formula, space group, case, functional, remark, result
orthorhombic Pt5Tl, Cmmm, -, DFT-r2SCAN, -, density of states within about 0.2 eV of the Fermi level 0.929 states/eV per atom
tetragonal YAsTe, P4/nmm, with the lattice vectors of ScAsTe, DFT-r2SCAN, -, density of states within about 0.2 eV of the Fermi level 0.319 states/eV per atom
tetragonal LaNi2P2, I4/mmm, "under biaxial strain of +2% in the (001) plane, other dimensions fixed", DFT-PBEsol, -, "density of states within about 0.2 eV of the Fermi level 0.391 states/eV per atom; Drude plasma energy (mean over directions) 4.066 eV; Drude plasma energy (in the basal plane) 3.884 eV; Drude plasma energy (along c) 4.409 eV; resistivity times mean free path, ρλ (mean over directions) 15.04 10⁻¹⁶ Ω m²; resistivity times mean free path, ρλ (in the basal plane) 16.61 10⁻¹⁶ Ω m²"
hexagonal TaRhFe, P63/mmc, -, DFT-r2SCAN, -, density of states within about 0.2 eV of the Fermi level 0.567 states/eV per atom
trigonal NbReSe2Te2, P3m1, -, r²SCAN+rVV10, doubtful: two programs disagree under rVV10, density of states within about 0.2 eV of the Fermi level 0.515 states/eV per atom; largest spin moment on one atom 0.647 μB
Zr2InN, R-3m, -, DFT-HSE06, -, density of states within about 0.2 eV of the Fermi level 0.355 states/eV per atom; mean Fermi velocity 4.575 10⁵ m/s
orthorhombic RuLiO3, Pmmm, -, r²SCAN+rVV10, -, density of states within about 0.2 eV of the Fermi level 0.657 states/eV per atom
cubic TiRh2In, Fm-3m, with the lattice vectors of MgRh2In, DFT-HSE06, -, density of states within about 0.2 eV of the Fermi level 0.617 states/eV per atom; mean Fermi velocity 3.640 10⁵ m/s
trigonal GeSn6C, P3m1, -, DFT-HSE06, -, density of states within about 0.2 eV of the Fermi level 0.222 states/eV per atom
TiRhCuAl, F-43m, -, BLYP, -, density of states within about 0.2 eV of the Fermi level 0.841 states/eV per atom; mean Fermi velocity 2.804 10⁵ m/s
orthorhombic CoPdSi2, Pmc21, with the lattice vectors of IrPdSi2, HISS, -, density of states within about 0.2 eV of the Fermi level 0.114 states/eV per atom
trigonal ZrMoSe3Te, P3m1, -, LDA+SOC, -, density of states within about 0.2 eV of the Fermi level 0.297 states/eV per atom
hexagonal Ta4Mo3, P6/mmm, with the lattice vectors of Ta4Cr3, DFT-r2SCAN, -, density of states within about 0.2 eV of the Fermi level 0.872 states/eV per atom
cubic ordered Mg0.25Cd0.75, Pm-3m, -, DFT-HSE06, -, density of states within about 0.2 eV of the Fermi level 0.324 states/eV per atom; mean Fermi velocity 14.05 10⁵ m/s
Ta2VFeCo2, C2/m, -, HSEsol, -, density of states within about 0.2 eV of the Fermi level 0.797 states/eV per atom
tetragonal TiNiCuSi2, I-4m2, -, LAK, -, density of states within about 0.2 eV of the Fermi level 0.365 states/eV per atom
tetragonal ZrS, P4/nmm, under biaxial strain of -0.8% in the (110) plane, rev-vdW-DF2, -, "density of states within about 0.2 eV of the Fermi level 0.665 states/eV per atom; energy relative to the unstrained cell 2.409 meV/atom; mean in-plane stress, positive in tension -2.806 GPa"
hexagonal LaNiCuSi, P-6m2, -, DFT-PBEsol, -, density of states within about 0.2 eV of the Fermi level 0.723 states/eV per atom; shear modulus (Hill average) 38.81 GPa; Young's modulus (Hill average) 103.4 GPa; elastic constant C11 191.1 GPa; elastic constant C12 86.34 GPa; elastic constant C13 62.73 GPa
tetragonal ZnAg, P4/nmm, -, DFT (LDA), -, density of states within about 0.2 eV of the Fermi level 0.229 states/eV per atom
tetragonal Y2ZnAl, P4/mmm, -, DFT (LDA), -, density of states within about 0.2 eV of the Fermi level 0.628 states/eV per atom; mean Fermi velocity 3.439 10⁵ m/s
BaLaSn2O6, Fm-3m, -, DFT (LDA), "doubtful: the average over energy may be far from the value at the Fermi level itself, and can even change the other way", density of states within about 0.2 eV of the Fermi level 1.079 states/eV per atom
monoclinic In2AsAlSb4, Pm, -, DFT-PBEsol, -, density of states within about 0.2 eV of the Fermi level 0.089 states/eV per atom
monoclinic ordered Zr0.5Ti0.5NbN, Pm, -, DFT-PBEsol, -, "density of states within about 0.2 eV of the Fermi level 0.427 states/eV per atom; shear modulus (Hill average) 119.5 GPa; Young's modulus (Hill average) 304.5 GPa; Drude plasma energy (mean over directions) 2.836 eV; resistivity times mean free path, ρλ (mean over directions) 20.90 10⁻¹⁶ Ω m²; Poisson's ratio (Hill average) 0.274"
cubic PtNi3Al4, Im-3m, -, DFT-PBEsol, -, density of states within about 0.2 eV of the Fermi level 0.397 states/eV per atom